First-principles data

Q: What does DFT (r2SCAN) give for Y4LaAl5 (space group P4/mmm) (fixed Y4ScAl5 cell)?
A: The mean NN distance is 3.062 angstrom and the avg. NN distance at the La site (8 neighbors) is 3.215 angstrom.

Q: What does DFT-PBEsol give for ScCuSnS3 (space group P21/m) (fixed YCuSnS3 cell)?
A: The mean NN distance is 2.418 angstrom and the avg. NN distance at the Sc site (6 neighbors) is 2.640 angstrom.

Task: estimate the DFT (r2SCAN) result for B5N4P (space group I-4) (+2.4% axial strain along [001] at fixed cross-section).
Answer: mean NN distance 1.628 angstrom, shortest center-to-vertex distance in the B coordination polyhedron 1.598 angstrom and first-shell B bond distance (max.) 1.853 angstrom

Task: estimate the hybrid DFT (HSE06) result for Li2InGaSe4 (space group I-4) (fixed Li2InGaS4 cell).
Answer: mean NN distance 2.383 angstrom and avg. NN distance at the Se site (4 neighbors) 2.408 angstrom

Task: estimate the DFT (r2SCAN) result for Ca3NbO4 (space group P2/c) (fixed Ca3VO4 cell).
Answer: mean NN distance 2.292 angstrom and avg. NN distance at the Nb site (6 neighbors) 2.294 angstrom

Task: estimate the DFT (r2SCAN) result for Zr6CB5 (space group P4/mmm) (on the lattice of Zr6CN5).
Answer: mean NN distance 2.282 angstrom and avg. NN distance at the B site (6 neighbors) 2.309 angstrom

Task: estimate the r²SCAN+D3(BJ) result for Zn6Te5S (space group Cm) (biaxially strained by +2% in the (001) plane, cell otherwise fixed).
Answer: mean NN distance 2.545 angstrom, shortest center-to-vertex distance in the Te coordination polyhedron 2.629 angstrom and first-shell Te bond distance (max.) 2.827 angstrom

Task: estimate the DFT (r2SCAN) result for ZrRuSe (space group F-43m) (on the lattice of ZrRuTe).
Answer: mean NN distance 2.724 angstrom and avg. NN distance at the Se site (4 neighbors) 2.724 angstrom

Q: What does DFT (r2SCAN) give for Pb2GeSeTe2 (space group Imm2) (fixed Pb2SnSeTe2 cell)?
A: The mean NN distance is 2.967 angstrom and the avg. NN distance at the Ge site (6 neighbors) is 3.109 angstrom.

Task: estimate the DFT (r2SCAN) result for Ba2AuTlO4 (space group P4/mmm) (fixed Ba2AuInO4 cell).
Answer: mean NN distance 2.231 angstrom and avg. NN distance at the Tl site (6 neighbors) 2.155 angstrom

Q: What does DFT (r2SCAN) give for CaIr2B2 (space group Fddd) (on the lattice of SrIr2B2)?
A: The mean NN distance is 2.289 angstrom and the avg. NN distance at the Ca site (24 neighbors) is 3.401 angstrom.

Q: What does DFT (r2SCAN) give for AuAlSe2 (space group R-3m) (fixed AuAlS2 cell)?
A: The mean NN distance is 2.324 angstrom and the avg. NN distance at the Se site (4 neighbors) is 2.381 angstrom.

Q: What does DFT (r2SCAN) give for Ba3BSbO3 (space group P63/mmc) (fixed Sr3BSbO3 cell)?
A: The mean NN distance is 2.106 angstrom and the average distance from the Ba site to the atoms in its nearest-neighbour shell is 2.661 angstrom.

Q: What does DFT (r2SCAN) give for Ta2Nb2CN (space group Pm) (fixed Ta2V2CN cell)?
A: The mean NN distance is 2.105 angstrom and the avg. NN distance at the Nb site (3 neighbors) is 2.116 angstrom.

Task: estimate the DFT (r2SCAN) result for Rb2HOBr (space group P21/m) (+1% axial strain along [001] at fixed cross-section).
Answer: mean NN distance 2.145 angstrom, shortest center-to-vertex distance in the Br coordination polyhedron 3.188 angstrom and first-shell Br bond distance (max.) 3.934 angstrom

Q: What does DFT (r2SCAN) give for Nb3Au2 (space group I4/mmm) (biaxially strained by +2.4% in the (001) plane, cell otherwise fixed)?
A: The mean NN distance is 2.892 angstrom, the shortest center-to-vertex distance in the Nb coordination polyhedron is 2.889 angstrom and the first-shell Nb bond distance (max.) is 3.483 angstrom.

Q: What does hybrid DFT (HSE06) give for Cu2SiS3 (space group Cmc21) (biaxially strained by -3% in the (001) plane, cell otherwise fixed)?
A: The mean NN distance is 2.143 angstrom, the shortest center-to-vertex distance in the Si coordination polyhedron is 2.067 angstrom and the first-shell Si bond distance (max.) is 2.221 angstrom.

Task: estimate the DFT (r2SCAN) result for LuCuGe (space group P63/mmc) (fixed LuCuSi cell).
Answer: mean NN distance 2.554 angstrom and avg. NN distance at the Ge site (3 neighbors) 2.346 angstrom

Q: What does r²SCAN+D3(BJ) give for ScBiSb2Se2Te4 (space group Pm) (biaxially strained by +1.5% in the (010) plane, cell otherwise fixed)?
A: The mean NN distance is 2.855 angstrom, the shortest center-to-vertex distance in the Bi coordination polyhedron is 2.976 angstrom and the first-shell Bi bond distance (max.) is 3.274 angstrom.

Task: estimate the DFT (r2SCAN) result for Hg4S2SeTe (space group I-42m) (on the lattice of Cd4S2SeTe).
Answer: mean NN distance 2.613 angstrom and avg. NN distance at the Hg site (4 neighbors) 2.648 angstrom

Task: estimate the hybrid DFT (HSE06) result for β-cristobalite SiO2 (space group I-42d) (+1.5% [110]/[001] shear strain).
Answer: mean NN distance 1.609 angstrom, shortest center-to-vertex distance in the Si coordination polyhedron 1.609 angstrom and first-shell Si bond distance (max.) 1.610 angstrom

Q: What does DFT (r2SCAN) give for In3Al4P4As3 (space group R3m) (fixed In3Al4P4Sb3 cell)?
A: The mean NN distance is 2.541 angstrom and the avg. NN distance at the As site (4 neighbors) is 2.628 angstrom.

Q: What does DFT (r2SCAN) give for HgCd3S4 (space group R3m) (fixed HgZn3S4 cell)?
A: The mean NN distance is 2.383 angstrom and the avg. NN distance at the Cd site (4 neighbors) is 2.385 angstrom.

Task: estimate the DFT (r2SCAN) result for Ag2SeI4 (space group I4/m) (fixed Ag2TeI4 cell).
Answer: mean NN distance 2.847 angstrom and avg. NN distance at the Se site (4 neighbors) 2.838 angstrom

Task: estimate the hybrid DFT (HSE06) result for Ba3OSe2 (space group P-3m1) (on the lattice of Ba3OS2).
Answer: mean NN distance 3.006 angstrom and avg. NN distance at the Se site (6 neighbors) 3.172 angstrom

Q: What does DFT (r2SCAN) give for TiAuIn2 (space group P4/mmm) (-3.6% axial strain along [001] at fixed cross-section)?
A: The mean NN distance is 2.927 angstrom, the shortest center-to-vertex distance in the Ti coordination polyhedron is 2.927 angstrom and the first-shell Ti bond distance (max.) is 3.058 angstrom.

Q: What does DFT (r2SCAN) give for TaVSi2P2 (space group P4mm) (fixed TaVSi2As2 cell)?
A: The mean NN distance is 2.549 angstrom and the avg. NN distance at the P site (9 neighbors) is 2.767 angstrom.

Q: What does DFT (r2SCAN) give for NaCdAsO4 (space group I-4) (fixed NaZnAsO4 cell)?
A: The mean NN distance is 1.851 angstrom and the avg. NN distance at the Cd site (4 neighbors) is 2.146 angstrom.

Q: What does DFT (r2SCAN) give for CdAlAsSe (space group R3m) (fixed ZnAlAsSe cell)?
A: The mean NN distance is 2.393 angstrom and the avg. NN distance at the Cd site (4 neighbors) is 2.541 angstrom.

Task: estimate the DFT (r2SCAN) result for BaZnO2 (space group P3121) (-3.6% axial strain along [0001] at fixed cross-section).
Answer: mean NN distance 2.086 angstrom, shortest center-to-vertex distance in the Zn coordination polyhedron 1.904 angstrom and first-shell Zn bond distance (max.) 2.003 angstrom

Q: What does DFT (r2SCAN) give for Zr2GaN (space group P63/mmc) (on the lattice of Ti2GaN)?
A: The mean NN distance is 2.277 angstrom and the avg. NN distance at the Zr site (3 neighbors) is 2.141 angstrom.

Q: What does DFT (r2SCAN) give for BaInAs (space group P3m1) (fixed BaInSb cell)?
A: The mean NN distance is 3.117 angstrom and the avg. NN distance at the As site (3 neighbors) is 3.003 angstrom.